BiAlTeO6 in P312 | r2SCAN meta-GGA | total magnetic moment per atom 0.00 μB per atom
PbBAsO5 in No. 144 | HSE06 hybrid DFT | total magnetic moment per atom 0.00 μB per atom
SrCaMgBi2 in Cmc21 | r²SCAN+rVV10 | total magnetic moment per atom 0.00 μB per atom
La2Ni3Ge in P-6m2 | r2SCAN meta-GGA (remark: the magnetic order is undecided) | total magnetic moment per atom 0.08 μB per atom